Computed values

| compound | case | theory | remark | ΔG(separated reactants → Si-N cleavage TS3) at 25 °C [kJ mol⁻¹] |
|---|---|---|---|---|
| the aqueous cleavage of the Si-N bond of Si(NHSiH3)2(NH2)-NH2 (a cluster model of silicon nitride) by HF with H3O⁺ | 3 further explicit waters, etchant at 1 mol/L, its parts already together, associative path | r2SCAN-D4/SMD//B3LYP-D4 | this method missed its lab check; no saddle was found, so a constrained structure stands in for it | -56.8 |